formula & space group & case & method & remark & result \\
\hline
NiIr2 & Pnma, No. 62 & - & r2SCAN & - & absolute value of the spin moment μ_S at the Ni site (SOC included) 0.56 Bohr magnetons; absolute value of the spin moment μ_S at the Ir site (SOC included) 0.23 Bohr magnetons; net spin moment with SOC 0.98 μB per formula unit \\
MnNiRhSn & I-4m2, No. 119 & - & r2SCAN & - & Re ε_r at 633 nm wavelength 1.8; dielectric loss factor ε″ at 633 nm wavelength 14 \\
ScAlCO & P63mc, No. 186 & - & r2SCAN & - & electron density-of-states effective mass 2.0 m0; effective conduction band density of states (300 K) 7e+19 per cm³; ΔE to next CB 0.07 eV; hole effective mass 0.91 m0; hole density-of-states effective mass 1.8 m0; effective valence band density of states (300 K) 6.3e+19 per cm³ \\
NaGdBr4 & P-1, No. 2 & - & r²SCAN+rVV10 & - & hole effective mass along a direction 24° from [1−11] 1.3 m0; hole effective mass along a direction 17° from [10−1] 3.4 m0; hole effective mass along a direction 25° from [111] 4.5 m0 \\
Sc8Ni2Pt & C2/m, No. 12 & - & r2SCAN & - & density of states at the Fermi level with spin-orbit coupling 0.67 per eV per atom; cohesive energy with SOC 4.68 eV atom⁻¹ \\
C15H22O3 & P1, No. 1 & - & r²SCAN+rVV10 & - & C24 -1.6 GPa; C25 1.6 GPa; C26 -2.7 GPa; C34 -1.4 GPa; C35 -3.5 GPa; C36 2.5 GPa \\
EuAg2SnSe4 & I222, No. 23 & - & r²SCAN+rVV10 & - & calculated bandgap energy 0.07 eV \\
Ti3RhIr2Ga3 & P-62m, No. 189 & Mössbauer signal from 193Ir nuclei & r2SCAN & - & Ir isomer shift δ (vs. Ir metal) 1.10 mm/s \\
BaIr(PO4)2 & C2/m, No. 12 & - & r2SCAN & - & C46 -10.4 GPa \\
HfMoSn4 & I4/mcm & - & r2SCAN & - & bulk modulus K 105 GPa \\
ZrNbW4 & F-43m, No. 216 & - & r2SCAN & - & electric field gradient V_zz at Zr 0.00 ×10²¹ V/m²; electric field gradient V_zz at Nb 0.00 ×10²¹ V/m²; electric field gradient V_zz at W -17.1 ×10²¹ V/m²; EFG asymmetry parameter η at the W site 0.00 \\
Y2PoSe2 & Immm & - & r²SCAN shifted to the HSE06 gap + spin-orbit coupling & - & refractive index at 589 nm for light polarized along a 4.21; refractive index along the b axis at 589 nm 2.93; refractive index at 589 nm for light polarized along c 3.64 \\
AgNbF6 & P42/mcm, No. 132 & - & r2SCAN & - & hydrostatic pressure coefficient of the energy gap -131 meV/GPa; calculated volume deformation potential of the band gap a_V 5.31 eV; calculated rate of change of the minimum vertical gap with the natural logarithm of volume 5.28 eV; hydrostatic bulk modulus 40.6 GPa \\
LaRhAu & Pmma & - & r2SCAN & - & La 5d electron count per atom (filled states) 2.0; mean energy of the filled lanthanum 5d states measured from the Fermi level -2.69 eV; La 4f electron count per atom (filled states) 0.2; mean energy of the filled lanthanum 4f states measured from the Fermi level -2.18 eV; Rh 4d electron count per atom (filled states) 8.3; mean energy of the filled rhodium 4d states measured from the Fermi level -2.49 eV \\
LiCu3MnSe4 & P-43m, No. 215 & - & r2SCAN & - & unscreened intraband plasma energy 2.02 eV; ħω of the lowest plasmon 1.38 eV; width of the transparent region above the plasmon frequency 0.15 eV; fraction of incident sunlight absorbed by an opaque specimen 69 %; T_vis of a 10 nm film 75 %; ⟨ε_2^inter⟩ (800–2500 nm) 6.9 \\
LaY3V4O16 & C222 & - & r2SCAN & - & C11 309 GPa; C12 84.2 GPa; C13 85.3 GPa; C22 153 GPa; C23 127 GPa; C33 156 GPa \\
TbNi4Si & Cmmm & - & r2SCAN & metallic, and in good metals electrons carry most of the heat & κ_el at 300 K from the Wiedemann–Franz relation 47 W/m·K; B/G ratio 2.19; longitudinal wave velocity 5.59 km/s; speed of sound (transverse waves) 2.98 km/s; mean sound velocity v_m 3.33 km/s; Debye temperature 418 K; κ_min 1.1 W/m·K \\
Cu4AlSi & Cmcm, No. 63 & - & r2SCAN & - & plasma energy ħω_p 6.94 eV; rms band velocity at the Fermi level 9.16 ×10⁵ m/s; λ × ρ_0 9.74 ×10⁻¹⁶ Ω m²; ħω_p,min 5.50 eV; highest plasma frequency ω_p in any direction 7.75 eV; electrical resistivity times electron mean free path (ρ·λ) for transport along the best axis 8.09 ×10⁻¹⁶ Ω m² \\
SmRh3 & P63/mmc & - & r2SCAN & - & E_form -0.58 eV atom⁻¹ \\
CeY2Cu2Al7 & R-3m, No. 166 & - & r2SCAN & - & mean Ce Bader volume 21.6 Å³; mean Y Bader volume 16.9 Å³; mean Cu Bader volume 20.8 Å³; mean Al Bader volume 18.1 Å³ \\
RbAgS & Cmcm & - & r²SCAN+rVV10 & - & calculated min. direct gap 2.75 eV \\
CrCoIr6 & P4/mmm & - & r2SCAN & - & orbital-resolved DOS at E_F for Cr 3d (eV⁻¹ per Cr atom) 0.75; orbital-resolved DOS at E_F for Co 3d (eV⁻¹ per Co atom) 1.00; orbital-resolved DOS at E_F for Ir 5d (eV⁻¹ per Ir atom) 0.66 \\
Hf3IrC & Cmcm & - & r2SCAN & - & spectral width of the hyperbolic regime 0.00 eV; ⟨ε_2^inter⟩ (800–2500 nm) 38 \\
C10H22Cl2CuN2O8S2 & P-1, No. 2 & - & r²SCAN+rVV10 & - & convex hull distance ΔE_hull 531 meV atom⁻¹; cohesive energy (E_coh) 3.88 eV atom⁻¹; mass density 1.93 g cm⁻³ \\
TiVMo3 & Cmcm & - & r2SCAN & - & avg. Bader charge (Ti) 1.08 e; avg. Bader charge (V) 0.65 e; avg. Bader charge (Mo) -0.58 e \\
CsUCl6 & R-3m, No. 166 & - & HSE06 & - & calculated bandgap energy 3.70 eV \\
TaPdPtCu & I-4m2 & - & r2SCAN & - & spectral reflectance R(λ) at 450 nm 51 %; spectral reflectance R(λ) at 550 nm 51 %; spectral reflectance R(λ) at 633 nm 49 %; spectral reflectance R(λ) at 650 nm 49 % \\
6H-perovskite NaBa3Ru2O9 & - & - & r2SCAN & - & mean local plus induced spin moment per Ru atom 2.4 Bohr magnetons \\
Ti5Au2C3 & R-3m & - & r2SCAN & - & Re ε_r at 633 nm wavelength 3.5; dielectric loss factor ε″ at 633 nm wavelength 16 \\
Ca3Ag4In & P4/mmm, No. 123 & - & r2SCAN & - & calculated bandgap energy 0.00 eV \\
Mn3NiPd12 & P4/mmm, No. 123 & - & r2SCAN & - & mean Mn Bader volume 10.8 Å³; mean Ni Bader volume 11.2 Å³; mean Pd Bader volume 15.9 Å³ \\
Mg3PtAl3Si2 & P-62m & - & r2SCAN & - & spectral reflectance R(λ) at 450 nm 53 %; spectral reflectance R(λ) at 550 nm 58 %; spectral reflectance R(λ) at 633 nm 60 %; spectral reflectance R(λ) at 650 nm 59 % \\